Calculated properties

1. CdSn4Te5 in I4/mmm, (110) surface, 9.4 Å film: DFT-PBEsol surface energy 0.27 J/m²
2. rhombohedral Pb<sub>4</sub>CdS<sub>3</sub>Se<sub>2</sub> in R3m, #160, (11-20) slab, thickness t = 6.2 Å: r2SCAN+rVV10+SOC (remark: doubtful: it includes the strain energy of another functional's geometry) surface energy 0.57 J/m²